Relaxed structures from a DFT study of these cases:
- a Si dangling bond (backed by two Si and one O) with added H near the interface of Al-doped HfO2/SiO2 on Si(001)
- a Si dangling bond (backed by two Si and one O) near the interface of Al-doped HfO2/SiO2 on Si(001)

They can include metastable forms and reference structures, such as a clean host or a free molecule. Learned potentials proposed many of the starting structures, and made any amorphous part.

A periodic cell (Al4H5Hf30O130Si122, charge +1), relaxed in r2SCAN:
291
Lattice="10.8885 0 0 0 10.8885 0 1.0586 -0.7859 38.2747" pbc="T T T"
O 2.971 2.803 0.145
Si 9.4 9.198 0.257
Si 1.955 1.552 0.37
Si 9.954 4.248 0.432
Si 6.458 0.767 0.532
Si 1.226 6.506 0.493
Si 7.252 6.918 0.526
Si 4.108 3.852 0.632
Si 4.814 9.931 0.609
Si 0.226 2.607 1.641
Si 0.104 8.136 1.708
Si 8.315 10.773 1.669
Si 5.642 2.581 1.825
Si 2.877 5.432 1.81
Si 8.413 5.363 1.814
Si 5.688 8.122 1.799
Si 2.992 10.844 1.751
Si 9.718 1.269 2.999
Si 1.56 9.463 3.029
Si 1.54 3.979 3.113
Si 7.022 3.988 3.108
Si 4.277 6.778 3.121
Si 4.255 1.296 3.219
Si 9.717 6.773 3.167
Si 7.057 9.432 3.182
Si 0.201 -0.065 4.399
Si 8.398 2.632 4.434
Si 5.648 5.376 4.449
Si 5.644 -0.09 4.5
Si 2.897 2.669 4.526
Si 0.209 5.383 4.461
Si 2.905 8.128 4.461
Si 8.373 8.084 4.555
Si 1.536 1.272 5.834
Si 7.004 1.306 5.806
Si 4.292 4.031 5.833
Si 9.716 4.038 5.806
Si 1.575 6.734 5.826
Si 9.774 9.466 5.822
Si 6.987 6.72 5.868
Si 4.269 9.455 5.861
Si 8.335 -0.103 7.132
Si 2.918 -0.057 7.22
Si 0.224 2.71 7.154
Si 5.648 2.661 7.185
Si 2.947 5.389 7.19
Si 8.362 5.365 7.217
Si 0.201 8.079 7.192
Si 5.628 8.086 7.223
Si 9.499 1.505 8.336
Si 1.602 9.387 8.549
Si 4.306 1.299 8.571
Si 1.596 4.029 8.56
Si 6.971 4.029 8.571
Si 4.286 6.717 8.59
Si 9.738 6.732 8.578
Si 7.012 9.464 8.563
H 10.424 0.644 9.285
Si 5.674 -0.062 9.936
Si 2.948 2.66 9.928
Si 11.139 5.384 9.923
Si 2.937 8.064 9.947
Si 8.365 8.103 9.928
Si 8.3 2.674 9.95
Si 5.639 5.373 9.951
Si 0.409 10.559 10.177
Si 9.778 3.977 11.213
Si 1.631 1.28 11.322
Si 4.306 4 11.331
Si 1.588 6.733 11.346
Si 6.999 6.754 11.292
Si 4.306 9.444 11.258
Si 7.028 1.262 11.361
Si 9.674 9.404 11.41
Si 8.444 5.37 12.523
Si 3 -0.09 12.647
Si 11.056 2.576 12.611
Si 5.677 2.647 12.709
Si 2.98 5.383 12.701
Si 5.6 8.1 12.67
Si 11.101 8.078 12.729
Si 8.352 -0.083 12.806
Si 1.56 3.961 13.887
Si 7.08 4.102 13.928
Si 9.704 6.694 14.009
Si 1.614 9.466 14.015
Si 4.321 1.262 14.06
Si 9.747 1.289 14.146
Si 4.311 6.728 14.146
Si 6.913 9.428 14.119
Si 10.912 5.083 15.217
Si 6.246 5.868 15.234
Si 7.898 7.605 15.193
Si 2.75 2.501 15.263
Si 8.597 3.004 15.317
Si 0.606 0.214 15.357
Si 3.053 8.268 15.446
Si 5.275 10.52 15.487
O 1.654 1.39 15.78
O 9.781 4.042 15.764
O 4.168 9.378 15.893
H 3.349 3.182 16.435
O 0.868 5.578 16.503
H 8.248 7.927 16.593
O 7.817 2.63 16.695
O 6.163 5.363 16.785
O 2.311 7.718 16.798
O 11.18 10.381 16.784
O 5.683 0.311 16.893
Si 1.214 6.763 17.537
O 9.756 1.386 17.829
O 10.728 7.544 17.862
Si 8.346 2.104 18.138
Si 10.536 0.023 18.166
O 4.063 5.084 18.232
Si 5.605 5.55 18.283
Si 6.007 0.134 18.484
O 7.278 1.093 18.744
O 6.453 9.499 18.735
O 9.532 9.755 18.663
O 5.701 7.073 18.784
O 1.773 6.104 18.898
O 8.254 7.558 18.953
Si 9.742 8.177 18.978
O 8.581 3.259 19.238
O 6.393 4.616 19.318
O 0.71 0.323 19.359
Si 2.99 5.174 19.433
Si 6.78 8.088 19.431
O 4.818 0.586 19.47
O 2.504 3.655 19.801
Si 7.599 4.083 20.227
O 10.412 8.019 20.43
O 3.652 5.844 20.746
O 8.524 5.3 20.804
Si 11.175 0.671 20.891
O 9.547 0.922 20.904
O 6.719 8.142 21.039
O 6.866 0.139 21.304
O 0.972 2.062 21.348
Si 2.275 3.034 21.279
O 6.931 3.221 21.439
Hf 4.904 0.701 21.459
Si 8.332 0.433 21.832
O 3.523 2.204 21.898
O 0.642 10.326 21.874
O 1.898 7.863 22.169
O 3.873 10.144 22.177
O 1.997 4.312 22.251
Si 9.069 5.7 22.264
Hf 10.851 8.498 22.259
Hf 2.996 6.313 22.537
Al 7.567 8.503 22.476
O 8.843 9.843 22.499
O 10.631 5.544 22.59
O 8.89 7.307 22.657
O 8.172 1.347 23.181
O 8.153 4.794 23.277
O 5.448 1.44 23.385
Hf 6.846 2.948 23.427
O 4.199 7.572 23.484
Al 0.819 4.498 23.614
Hf 2.882 9.319 23.622
O 6.921 8.95 24.055
O 0.778 8.747 24.233
O 5.105 3.774 24.34
O 1.925 5.778 24.289
Hf 3.798 2.069 24.477
O 2.614 0.331 24.569
O 10.28 0.569 24.649
O 2.008 3.163 24.633
O 10.371 3.781 24.598
Hf 8.497 -0.284 24.66
Hf 5.555 7.891 25.24
Hf 8.732 5.088 25.261
O 6.923 6.16 25.276
Hf 11.197 2.076 25.42
O 7.533 3.394 25.374
O 3.95 9.25 25.397
O 10.204 6.301 25.762
O 7.542 0.827 25.851
O 4.318 6.285 25.892
Hf 11.001 8.168 26.035
O 9.255 9.288 26.006
Hf 5.684 4.709 26.142
Hf 2.487 5.25 26.143
O 4.321 1.412 26.315
Hf 2.965 -0.202 26.668
O 1.547 1.422 26.85
O 3.868 3.954 26.866
O 1.52 6.814 27.02
O 6.312 8.498 27.015
O 10.057 2.242 27.146
O 1.429 9.337 27.109
Hf 8.053 2.222 27.176
O 0.962 4.282 27.155
O 8.662 4.651 27.34
O 6.253 3.22 27.57
O 6.121 5.844 27.89
O 9.959 7.663 27.859
Hf 10.398 5.655 28
Hf 8.671 9.257 28.016
O 3.837 9.067 28.196
O 7.934 0.349 28.318
Hf 4.399 2.411 28.287
O 3.124 0.747 28.54
Hf 0.948 2.598 28.486
Hf 5.602 7.666 28.715
Hf 2.042 7.991 28.663
O 3.601 6.602 28.998
O 10.189 9.977 29.042
O 2.733 3.33 29.169
Hf 7.088 4.693 29.188
O 7.614 8.246 29.345
O 7.956 2.81 29.415
O 5.424 0.928 29.466
O 10.8 4.073 29.472
O 11.649 6.576 29.602
O 5.197 3.883 29.805
O 8.905 5.756 29.763
Hf 3.88 -0.552 29.891
Hf 7.396 1.058 30.069
O 1.875 9.484 30.112
Hf 3.573 5.004 30.197
O 11.699 1.5 30.269
O 6.439 6.306 30.443
O 5.045 8.68 30.464
Hf 10.94 -0.425 30.731
Al 8.071 7.087 30.736
Hf 10.914 5.344 31.034
O 8.909 0.183 31.126
O 1.953 4.841 31.452
O 3.811 -0.051 31.781
O 6.555 0.317 31.825
O 4.028 6.136 31.789
Al 1.208 2.2 31.881
O 9.459 6.618 32.034
O 7.476 8.255 31.995
Hf 5.421 7.623 32.242
O 10.092 9.169 32.225
O 10.864 3.461 32.35
O 0.925 7.067 32.525
O 11.459 0.663 32.618
O 2.739 2.475 32.634
Si 5.14 0.014 32.656
Hf 7.971 10.027 32.733
Si 10.371 7.702 32.89
O 7.269 3.454 33.121
Hf 2.543 6.017 33.23
O 6.268 6.063 33.2
O 5.646 9.478 33.237
O 3.509 7.995 33.343
O 5.102 1.385 33.494
O 4.674 3.933 33.507
O 9.149 1.419 33.59
Si 3.928 2.494 33.702
Si 6.177 4.564 33.722
Si 10.683 0.944 34.019
Si 10.944 3.723 34.016
Si 8.286 2.728 34.186
O 1.053 4.925 34.208
O 10.101 7.98 34.489
O 11.399 2.259 34.643
O 9.407 3.859 34.553
O 7.601 -0.463 34.669
O 3.466 -0.438 34.654
Si 3.204 8.857 34.694
O 10.665 -0.345 34.973
O 3.477 5.853 34.99
O 1.625 8.625 34.987
O 3.498 2.128 35.24
O 6.587 4.589 35.275
O 7.474 2.066 35.41
Si 11.012 9.007 35.411
Si 7.063 0.537 35.818
Si 3.871 0.646 35.821
O 4.047 8.223 35.92
O 5.457 0.473 36.152
Si 3.905 6.646 36.304
Si 6.36 4.952 36.801
O 5.298 6.153 36.959
O 10.848 8.903 37.012
O 2.898 0.256 37.082
O 7.839 0.246 37.219
H 10.351 2.915 37.495
O 5.841 3.628 37.549
O 7.749 5.415 37.459
O 2.797 6.533 37.47
H 5.597 8.826 37.469
O 1.244 4.574 38.233
O 9.372 7.236 38.248

A periodic cell (Al4H5Hf30O130Si122, charge +1), relaxed in r2SCAN:
291
Lattice="10.8885 0 0 0 10.8885 0 1.0586 -0.7859 38.2747" pbc="T T T"
O 2.982 2.788 0.149
Si 9.41 9.184 0.264
Si 1.966 1.537 0.375
Si 9.961 4.234 0.437
Si 6.467 0.757 0.538
Si 1.232 6.493 0.497
Si 7.261 6.905 0.529
Si 4.117 3.839 0.637
Si 4.823 9.92 0.612
Si 0.231 2.587 1.639
Si 0.111 8.119 1.718
Si 8.325 10.762 1.673
Si 5.651 2.569 1.834
Si 8.419 5.348 1.819
Si 2.884 5.419 1.811
Si 5.698 8.111 1.8
Si 3.006 10.834 1.761
Si 9.724 1.259 3.008
Si 1.565 9.453 3.03
Si 1.549 3.955 3.105
Si 7.032 3.974 3.12
Si 4.288 6.765 3.118
Si 4.272 1.28 3.233
Si 9.726 6.75 3.179
Si 7.07 9.417 3.184
Si 0.207 -0.077 4.404
Si 8.406 2.619 4.451
Si 2.905 2.657 4.529
Si 0.205 5.33 4.461
Si 5.655 5.365 4.454
Si 2.913 8.115 4.452
Si 5.68 10.793 4.512
Si 8.382 8.072 4.561
Si 1.524 1.28 5.836
Si 7.041 1.283 5.841
Si 4.303 4.016 5.836
Si 9.729 3.998 5.845
Si 1.594 6.683 5.786
Si 4.292 9.437 5.846
Si 9.77 9.467 5.829
Si 6.995 6.708 5.873
Si 11.084 8.012 7.125
Si 8.389 -0.087 7.195
Si 2.956 -0.029 7.18
Si 0.203 2.654 7.219
Si 5.664 2.652 7.189
Si 2.953 5.373 7.189
Si 8.367 5.354 7.227
Si 5.636 8.079 7.226
Si 1.762 9.227 8.349
Si 4.311 1.311 8.586
Si 9.67 1.332 8.558
Si 1.586 4.027 8.551
Si 6.988 4.008 8.584
Si 4.3 6.699 8.585
Si 9.735 6.735 8.59
Si 7.011 9.47 8.558
H 0.628 9.897 9.245
Si 5.677 -0.053 9.941
Si 8.32 2.648 9.947
Si 2.936 2.681 9.929
Si 11.128 5.378 9.925
Si 8.35 8.122 9.935
Si 5.648 5.36 9.955
Si 2.955 8.045 9.96
Si 10.848 0.123 10.167
Si 9.746 3.992 11.222
Si 1.598 1.304 11.301
Si 4.284 4.023 11.336
Si 1.55 6.753 11.342
Si 6.982 6.769 11.294
Si 4.291 9.469 11.256
Si 7.005 1.294 11.373
Si 9.609 9.464 11.428
Si 8.42 5.391 12.53
Si 2.952 -0.079 12.627
Si 11.034 2.605 12.619
Si 5.642 2.668 12.714
Si 2.952 5.412 12.701
Si 5.574 8.117 12.672
Si 11.066 8.13 12.704
Si 8.287 -0.059 12.844
Si 1.54 3.986 13.892
Si 7.053 4.117 13.93
Si 4.279 1.272 14.046
Si 9.685 6.731 13.996
Si 1.583 9.484 14.014
Si 6.867 9.44 14.143
Si 9.721 1.309 14.152
Si 4.288 6.747 14.152
Si 10.885 5.116 15.21
Si 6.225 5.883 15.239
Si 7.876 7.62 15.197
Si 2.725 2.516 15.262
Si 8.574 3.028 15.32
Si 0.579 0.233 15.36
Si 3.019 8.285 15.448
Si 5.229 10.539 15.493
O 1.623 1.414 15.782
O 9.747 4.082 15.756
O 4.118 9.405 15.904
H 3.337 3.188 16.433
O 0.843 5.595 16.501
H 8.23 7.939 16.597
O 7.803 2.651 16.702
O 6.14 5.381 16.79
O 2.282 7.732 16.8
O 11.16 10.395 16.786
O 5.645 0.332 16.896
Si 1.188 6.775 17.54
O 9.74 1.4 17.835
O 10.702 7.554 17.867
Si 8.329 2.116 18.142
Si 10.518 0.035 18.17
O 4.042 5.092 18.235
Si 5.583 5.561 18.289
Si 5.981 0.148 18.483
O 7.259 1.1 18.737
O 6.422 9.51 18.732
O 9.512 9.769 18.666
O 5.677 7.082 18.796
O 1.75 6.112 18.898
O 8.229 7.574 18.957
Si 9.718 8.191 18.982
O 8.561 3.265 19.248
O 6.373 4.624 19.319
O 0.694 0.331 19.362
Si 2.967 5.182 19.435
Si 6.755 8.104 19.435
O 4.8 0.603 19.477
O 2.481 3.665 19.806
Si 7.578 4.092 20.232
O 10.389 8.032 20.434
O 3.63 5.853 20.747
O 8.5 5.312 20.808
Si 11.162 0.677 20.895
O 9.534 0.929 20.909
O 6.698 8.161 21.043
O 6.854 0.151 21.307
Si 2.26 3.041 21.285
O 0.96 2.066 21.355
O 6.911 3.232 21.445
Hf 4.891 0.713 21.465
Si 8.319 0.441 21.837
O 3.512 2.216 21.9
O 0.628 10.331 21.877
O 1.885 7.873 22.17
O 3.859 10.154 22.18
O 1.981 4.317 22.26
Si 9.05 5.711 22.266
Hf 10.837 8.502 22.262
Hf 2.983 6.324 22.54
Al 7.549 8.514 22.481
O 8.829 9.851 22.506
O 10.615 5.562 22.586
O 8.869 7.316 22.66
O 8.162 1.354 23.188
O 8.143 4.798 23.282
O 5.436 1.447 23.392
Hf 6.837 2.953 23.432
O 4.187 7.581 23.485
Al 0.799 4.521 23.612
Hf 2.869 9.329 23.625
O 6.907 8.954 24.062
O 0.766 8.755 24.236
O 5.1 3.779 24.349
O 1.906 5.797 24.288
Hf 3.794 2.076 24.493
O 2.604 0.342 24.576
O 10.366 3.788 24.596
Hf 8.497 -0.279 24.667
O 10.275 0.584 24.656
O 2.016 3.192 24.666
Hf 5.542 7.894 25.244
Hf 8.721 5.093 25.267
O 6.916 6.163 25.283
Hf 11.195 2.089 25.43
O 7.529 3.395 25.379
O 3.939 9.255 25.399
O 10.197 6.299 25.765
O 7.537 0.827 25.857
O 4.307 6.28 25.889
Hf 11 8.162 26.038
O 9.255 9.29 26.01
Hf 2.476 5.23 26.134
Hf 5.676 4.712 26.15
O 4.319 1.41 26.325
Hf 2.957 -0.202 26.675
O 1.541 1.42 26.858
O 3.865 3.952 26.876
O 1.516 6.801 27.023
O 6.3 8.496 27.017
O 1.427 9.331 27.112
Hf 8.048 2.221 27.18
O 10.052 2.243 27.151
O 0.953 4.274 27.159
O 8.657 4.652 27.347
O 6.249 3.219 27.576
O 6.115 5.843 27.896
O 9.96 7.661 27.863
Hf 10.396 5.652 28.005
Hf 8.674 9.257 28.021
O 3.833 9.065 28.202
O 7.933 0.346 28.323
Hf 4.397 2.408 28.296
O 3.119 0.745 28.549
Hf 0.945 2.593 28.496
Hf 5.599 7.666 28.721
Hf 2.04 7.984 28.664
O 3.601 6.602 29.006
O 10.191 9.977 29.047
O 2.73 3.327 29.176
Hf 7.086 4.692 29.192
O 7.615 8.243 29.347
O 7.952 2.808 29.421
O 5.422 0.924 29.473
O 10.797 4.068 29.479
O 11.648 6.571 29.607
O 5.195 3.881 29.81
O 8.904 5.754 29.767
Hf 3.876 -0.557 29.897
Hf 7.395 1.054 30.074
O 1.873 9.476 30.116
Hf 3.571 5.002 30.202
O 11.699 1.495 30.278
O 6.44 6.304 30.448
O 5.045 8.677 30.47
Hf 10.941 -0.43 30.738
Al 8.072 7.085 30.739
Hf 10.914 5.339 31.04
O 8.909 0.179 31.131
O 1.953 4.836 31.458
O 3.81 -0.058 31.788
O 6.555 0.311 31.83
O 4.03 6.129 31.795
Al 1.209 2.193 31.89
O 9.46 6.614 32.039
O 7.478 8.25 31.998
Hf 5.423 7.615 32.246
O 10.092 9.164 32.231
O 10.866 3.455 32.357
O 0.927 7.062 32.531
O 11.461 0.655 32.625
O 2.74 2.47 32.643
Si 5.14 0.007 32.662
Hf 7.972 10.022 32.738
Si 10.373 7.697 32.896
O 7.272 3.446 33.127
Hf 2.544 6.011 33.236
O 6.271 6.055 33.205
O 5.649 9.472 33.242
O 3.514 7.987 33.35
O 5.103 1.377 33.5
O 4.677 3.925 33.513
O 9.153 1.411 33.596
Si 3.931 2.487 33.709
Si 6.179 4.557 33.727
Si 10.686 0.936 34.027
Si 10.946 3.716 34.023
Si 8.289 2.721 34.192
O 1.054 4.92 34.215
O 10.105 7.973 34.495
O 11.401 2.253 34.649
O 9.409 3.852 34.559
O 7.606 -0.471 34.675
O 3.472 -0.447 34.659
Si 3.209 8.848 34.701
O 10.67 -0.352 34.982
O 3.48 5.844 34.995
O 1.63 8.616 34.993
O 3.502 2.118 35.248
O 6.588 4.581 35.281
O 7.478 2.058 35.415
Si 11.017 8.999 35.418
Si 7.069 0.529 35.825
Si 3.878 0.635 35.827
O 4.053 8.212 35.926
O 5.464 0.464 36.157
Si 3.909 6.635 36.31
Si 6.365 4.942 36.807
O 5.299 6.139 36.968
O 10.856 8.892 37.019
O 2.908 0.241 37.088
O 7.846 0.238 37.225
H 10.356 2.904 37.499
O 7.755 5.409 37.46
O 2.798 6.524 37.474
H 5.602 8.817 37.472
O 5.854 3.615 37.557
O 1.251 4.56 38.238
O 9.385 7.22 38.254

A periodic cell (Al4H5Hf30O130Si122, charge +1), relaxed in r2SCAN:
291
Lattice="10.8885 0 0 0 10.8885 0 1.0586 -0.7859 38.2747" pbc="T T T"
O 2.989 2.794 0.157
Si 9.422 9.181 0.265
Si 1.979 1.539 0.378
Si 9.974 4.216 0.433
Si 6.483 0.761 0.537
Si 1.24 6.482 0.496
Si 7.27 6.901 0.533
Si 4.128 3.84 0.648
Si 4.852 9.915 0.598
Si 0.247 2.588 1.655
Si 0.122 8.112 1.715
Si 3.038 10.83 1.741
Si 8.337 10.761 1.674
Si 5.659 2.563 1.843
Si 8.425 5.328 1.808
Si 2.892 5.418 1.82
Si 5.707 8.109 1.807
Si 9.733 1.251 3.011
Si 1.615 9.433 2.999
Si 1.557 3.962 3.126
Si 7.043 3.964 3.127
Si 4.299 6.761 3.128
Si 4.278 1.275 3.24
Si 9.739 6.726 3.164
Si 7.07 9.432 3.186
Si 0.286 -0.063 4.356
Si 8.426 2.62 4.464
Si 2.908 2.651 4.541
Si 0.219 5.344 4.491
Si 5.662 5.356 4.461
Si 8.347 8.023 4.529
Si 2.928 8.108 4.469
Si 5.665 10.78 4.534
Si 9.99 9.237 5.621
Si 6.982 1.341 5.833
Si 4.292 4.028 5.848
Si 1.607 6.699 5.83
Si 1.549 1.269 5.869
Si 9.736 4.002 5.86
Si 6.988 6.69 5.901
Si 4.272 9.444 5.878
H 9.232 10.305 6.509
Si 2.922 -0.072 7.238
Si 0.199 2.649 7.226
Si 5.63 2.68 7.221
Si 8.37 5.343 7.245
Si 2.955 5.373 7.213
Si 0.267 8.03 7.233
Si 5.617 8.071 7.235
Si 8.169 0.147 7.44
Si 4.289 1.304 8.595
Si 1.589 4.018 8.569
Si 6.991 4.008 8.608
Si 4.268 6.723 8.616
Si 9.728 6.73 8.599
Si 6.969 9.428 8.621
Si 1.551 9.453 8.589
Si 9.745 1.343 8.66
Si 11.134 5.383 9.94
Si 11.063 -0.102 9.965
Si 5.651 -0.045 9.978
Si 2.926 2.664 9.958
Si 8.335 2.659 9.989
Si 5.638 5.372 9.969
Si 2.9 8.095 9.951
Si 8.373 8.113 9.967
Si 1.555 1.266 11.278
Si 4.291 4.011 11.344
Si 9.761 4.005 11.253
Si 6.983 6.767 11.308
Si 4.27 9.455 11.279
Si 7.02 1.286 11.391
Si 1.572 6.752 11.357
Si 9.692 9.476 11.378
Si 8.427 5.399 12.549
Si 2.945 -0.063 12.629
Si 11.052 2.591 12.619
Si 5.654 2.663 12.727
Si 2.966 5.4 12.709
Si 5.58 8.116 12.681
Si 11.076 8.12 12.71
Si 8.34 -0.077 12.813
Si 1.548 3.976 13.896
Si 7.062 4.116 13.941
Si 9.696 6.735 14.014
Si 1.593 9.482 14.017
Si 4.282 1.27 14.053
Si 6.896 9.445 14.126
Si 9.732 1.304 14.151
Si 4.297 6.741 14.158
Si 10.898 5.11 15.214
Si 6.235 5.885 15.246
Si 7.883 7.626 15.204
Si 2.731 2.513 15.273
Si 8.586 3.021 15.322
Si 0.588 0.228 15.364
Si 3.033 8.284 15.448
Si 5.25 10.536 15.484
O 1.631 1.407 15.793
O 9.764 4.071 15.76
O 4.147 9.393 15.897
H 3.341 3.183 16.446
O 0.854 5.593 16.506
H 8.228 7.955 16.604
O 7.814 2.648 16.706
O 6.157 5.381 16.798
O 2.296 7.734 16.804
O 11.167 10.39 16.791
O 5.665 0.324 16.893
Si 1.202 6.775 17.541
O 9.751 1.399 17.842
O 10.716 7.554 17.872
Si 8.339 2.114 18.145
Si 10.529 0.033 18.174
O 4.055 5.092 18.24
Si 5.597 5.561 18.294
Si 5.995 0.144 18.481
O 7.269 1.099 18.742
O 6.436 9.508 18.739
O 9.525 9.768 18.678
O 5.69 7.081 18.804
O 1.763 6.112 18.901
O 8.243 7.571 18.966
Si 9.732 8.189 18.987
O 8.572 3.262 19.253
O 6.383 4.622 19.327
O 0.707 0.331 19.366
Si 2.98 5.183 19.438
Si 6.769 8.102 19.441
O 4.812 0.598 19.476
O 2.497 3.665 19.811
Si 7.59 4.09 20.236
O 10.403 8.028 20.44
O 8.514 5.308 20.813
O 3.641 5.854 20.752
Si 11.174 0.679 20.897
O 9.547 0.931 20.915
O 6.71 8.159 21.049
O 6.866 0.151 21.312
Si 2.273 3.041 21.288
O 0.972 2.068 21.359
Hf 4.903 0.711 21.462
O 6.922 3.23 21.451
Si 8.332 0.44 21.841
O 3.523 2.214 21.909
O 0.641 10.333 21.881
O 1.896 7.872 22.177
O 3.872 10.154 22.184
O 1.996 4.318 22.263
Si 9.064 5.707 22.271
Hf 10.848 8.506 22.265
Hf 2.993 6.32 22.543
Al 7.564 8.511 22.485
O 8.841 9.85 22.509
O 10.627 5.551 22.597
O 8.884 7.313 22.666
O 8.173 1.353 23.193
O 8.152 4.798 23.288
O 5.448 1.445 23.393
Hf 6.846 2.952 23.436
O 4.198 7.579 23.491
Al 0.815 4.51 23.621
Hf 2.881 9.326 23.627
O 6.921 8.954 24.065
O 0.778 8.754 24.242
O 1.919 5.789 24.297
O 5.106 3.777 24.353
Hf 3.8 2.073 24.483
O 2.611 0.338 24.578
O 10.373 3.785 24.606
Hf 8.5 -0.281 24.669
O 10.282 0.575 24.66
O 2.016 3.178 24.654
Hf 5.553 7.894 25.246
Hf 8.732 5.092 25.27
O 6.925 6.163 25.287
Hf 11.202 2.082 25.43
O 7.535 3.397 25.384
O 3.951 9.255 25.403
O 10.204 6.301 25.776
O 7.545 0.829 25.861
O 4.319 6.285 25.897
Hf 11.007 8.167 26.042
O 9.26 9.289 26.015
Hf 2.488 5.244 26.145
Hf 5.685 4.711 26.153
O 4.323 1.416 26.323
Hf 2.967 -0.199 26.674
O 1.549 1.423 26.861
O 3.872 3.958 26.883
O 1.525 6.811 27.027
O 6.312 8.499 27.022
O 1.434 9.337 27.116
Hf 8.056 2.224 27.183
O 10.06 2.244 27.155
O 0.964 4.282 27.167
O 8.665 4.652 27.351
O 6.257 3.221 27.581
O 6.125 5.845 27.901
O 9.969 7.666 27.871
Hf 10.401 5.656 28.007
Hf 8.679 9.259 28.024
O 3.842 9.065 28.206
O 7.94 0.349 28.327
Hf 4.403 2.411 28.295
O 3.129 0.745 28.549
Hf 0.95 2.597 28.495
Hf 5.606 7.668 28.722
Hf 2.047 7.989 28.669
O 3.607 6.603 29.007
O 10.197 9.982 29.05
O 2.737 3.327 29.18
Hf 7.093 4.693 29.197
O 7.96 2.81 29.425
O 7.621 8.245 29.351
O 5.429 0.927 29.477
O 10.802 4.07 29.483
O 11.657 6.572 29.611
O 5.202 3.884 29.814
O 8.912 5.757 29.771
Hf 3.886 -0.554 29.898
Hf 7.402 1.057 30.076
O 1.88 9.481 30.12
Hf 3.577 5.003 30.202
O 11.706 1.498 30.28
O 6.448 6.306 30.455
O 5.053 8.679 30.474
Hf 10.949 -0.426 30.739
Al 8.08 7.087 30.741
Hf 10.921 5.341 31.041
O 8.916 0.182 31.136
O 1.96 4.837 31.463
O 3.818 -0.057 31.791
O 6.562 0.312 31.833
O 4.037 6.131 31.796
Al 1.217 2.197 31.89
O 9.469 6.616 32.043
O 7.487 8.252 32.002
Hf 5.432 7.616 32.247
O 10.101 9.167 32.235
O 10.873 3.457 32.362
O 0.936 7.066 32.536
O 11.47 0.659 32.629
O 2.748 2.47 32.646
Si 5.148 0.007 32.664
Hf 7.981 10.024 32.74
Si 10.381 7.7 32.898
O 7.28 3.45 33.131
Hf 2.551 6.012 33.237
O 6.278 6.058 33.212
O 5.657 9.472 33.245
O 3.522 7.987 33.355
O 5.111 1.375 33.506
O 4.686 3.925 33.513
O 9.161 1.415 33.602
Si 3.939 2.488 33.711
Si 6.186 4.559 33.73
Si 10.695 0.94 34.03
Si 10.954 3.719 34.027
Si 8.298 2.725 34.195
O 1.063 4.922 34.22
O 10.113 7.976 34.498
O 9.418 3.855 34.564
O 7.614 -0.468 34.679
O 3.482 -0.448 34.667
O 11.409 2.256 34.655
Si 3.218 8.848 34.706
O 10.678 -0.349 34.987
O 3.49 5.842 34.997
O 1.639 8.62 34.999
O 3.511 2.121 35.252
O 6.589 4.58 35.286
O 7.485 2.063 35.418
Si 11.025 9.003 35.419
Si 7.079 0.534 35.826
Si 3.888 0.639 35.829
O 4.058 8.211 35.935
O 5.473 0.467 36.167
Si 3.914 6.632 36.312
Si 6.371 4.943 36.812
O 5.301 6.135 36.978
O 10.861 8.893 37.022
O 2.915 0.248 37.092
O 7.861 0.248 37.226
H 10.379 2.878 37.494
O 7.761 5.418 37.46
O 2.801 6.516 37.474
H 5.641 8.807 37.458
O 5.872 3.616 37.572
O 1.262 4.546 38.239
O 9.398 7.215 38.265
